First-principles data

Task: estimate the rev-vdW-DF2 result for a sheet of MoTe2 (two layers, parallel, Te over Te).
Answer: binding energy of the two layers 0.207 J/m²

Q: What does PBE give for the iron manganese boride FeMnB2 (space group Pmn21)?
A: The formation energy is -0.45 eV/atom.

Task: estimate the rigid-ion Morse (force field) result for the gadolinium scandium oxide GdScO3 (space group P3m1) (superlattice with a 1 + 1 repeat) (remark: doubtful: it relaxed to a cell whose proportions differ from the given one's by over 8%).
Answer: highest zone-centre vibration of the computed cell 686.1 cm⁻¹

Task: estimate the GW (G0W0 from PBE) result for 2H delafossite CuGaO2.
Answer: computed band gap 2.11 eV
Experiment gives CuGaO2 (phase not stated) an optical gap of 3.6 eV (direct absorption edge, at F and L points).

Q: What does PW91 give for Hf2SnSiO8 (space group P-1) (superlattice with a 1 + 1 repeat) (remark: doubtful: it includes the strain energy of another functional's geometry)?
A: The formation energy is -2.83 eV/atom.

Task: estimate the PBE+D3(BJ) result for a two-dimensional crystal of Sb2SSeTe (parallel-stacked bilayer, Te on top of Se) (remark: doubtful).
Answer: ionization energy 5.83 eV

Task: estimate the PBE result for VCrS4 (space group I-4) (1 + 1 superlattice) (remark: doubtful: the average over energy may be far from the value at the Fermi level itself, and can even change the other way).
Answer: density of states within about 0.4 eV of the Fermi level 0.400 states/eV per atom and spin polarisation near the Fermi level 92.13 %

Task: estimate the EAM (force field) result for CoPdPtNi2 intermetallic (space group Pm) (superlattice with a 1 + 1 repeat).
Answer: bulk modulus 190 GPa

Task: estimate the LDA result for a sheet of SnSTe (two layers, turned 180°, Te over S) (remark: doubtful).
Answer: work function 5.71 eV

Q: What does r2SCAN give for a sheet of AsSbSe2Te (remark: doubtful)?
A: The ionization energy is 5.61 eV.

Q: What does r2SCAN give for Pb2CSn (space group P3m1)?
A: The density of states within about 0.4 eV of the Fermi level is 0.471 states/eV per atom.

Q: What does r²SCAN+rVV10 give for a two-dimensional crystal of platinum selenide PtSe2?
A: The formation energy is -0.36 eV/atom.

Q: What does PBE give for the tantalum carbide TaC (space group P-62m)?
A: The density of states within about 0.4 eV of the Fermi level is 0.556 states/eV per atom.

Q: What does PET-MAD-S 1.6 (machine-learned potential) give for the molybdenum tungsten boride MoWB4 (space group P-3m1) (superlattice with a 4 + 4 repeat)?
A: The bulk modulus is 262 GPa.

Q: What does rev-vdW-DF2 give for a two-dimensional crystal of GeSb2S4 (remark: doubtful: the gap is so narrow that the bands may be crossed or inverted)?
A: The computed band gap is 0.09 eV.

Q: What does r²SCAN+D3(BJ) give for SiGeS4 (space group Pbcm) (superlattice with a 2 + 2 repeat)?
A: The mean distance from Ge to its 4 nearest neighbours is 2.216 Å.

Task: estimate the r2SCAN result for a two-dimensional crystal of tantalum sulfide TaS2 (bilayer, 180° twist, S above a hollow site).
Answer: density of states within about 0.2 eV of the Fermi level 0.723 states/eV per atom

Q: What does SCAN give for a two-dimensional crystal of SbNbC2 (bilayer, one layer rotated by 180°, Sb directly above Sb)?
A: The computed smallest direct gap is 1.295 eV.

Q: What does PW91 give for 2H delafossite CuAlO2?
A: The mean electron effective mass is 0.69 m_e.

Q: What does PBE give for LiScSeS (space group P3m1) (superlattice with a 4 + 4 repeat)?
A: The computed band gap is 0.74 eV.

Q: What does PBEsol give for CoPd intermetallic (space group P-3m1) (superlattice with a 2 + 2 repeat)?
A: The net magnetic moment is 1.05 μB/atom.
Measurements on CoPd (phase not stated) find a saturation moment per atom of 1.16 μB.

Q: What does rev-vdW-DF2 give for Ge4SSe2Te (space group Pm)?
A: The mean distance from Ge to its nearest neighbour is 2.526 Å.

Q: What does r2SCAN give for Zr2S3Te (space group C2)?
A: The mean distance from Zr to its 4 nearest neighbours is 2.500 Å.

Q: What does HSE06@PBE give for a two-dimensional crystal of InGaSSe (double layer, interlayer rotation 180°, Se at the S top site)?
A: The computed smallest direct gap is 1.960 eV.

Q: What does PBE+D3(BJ) give for MoReS2Se2 (space group Cm)?
A: The mean distance from Se to its 3 nearest neighbours is 2.542 Å.

Task: estimate the PBEsol result for the cesium tantalum selenide CsTaSe3 (space group P63mc).
Answer: volume 29.5 Å³/atom

Task: estimate the PBEsol result for Mn2NiCuBiSb (space group P-4m2) (superlattice with a 2 + 2 repeat).
Answer: volume 17.9 Å³/atom

Q: What does HSE06 give for the barium strontium zirconium oxide BaSrZr2O6 (space group P4/mmm) (superlattice with a 1 + 1 repeat)?
A: The computed band gap is 4.72 eV.

Q: What does rSCAN give for Al3Au intermetallic (space group I4/mmm)?
A: The computed band gap is 0.00 eV.

Task: estimate the PBEsol result for Hf3Zr3C2N2 (space group R32) (superlattice with a 1 + 1 repeat).
Answer: volume 14.3 Å³/atom

Task: estimate the PBE result for Sb2FeGaO6 (space group R3) (remark: not the ground state).
Answer: lattice constant a 5.662 Å, lattice constant c 14.58 Å, density 5.725 g/cm³, mean distance to the nearest neighbour 1.947 Å and mean distance from Sb to its 3 nearest neighbours 2.053 Å

Task: estimate the PBEsol result for epsilon-Ti2N (space group P42/mnm).
Answer: density of states within about 0.4 eV of the Fermi level 0.524 states/eV per atom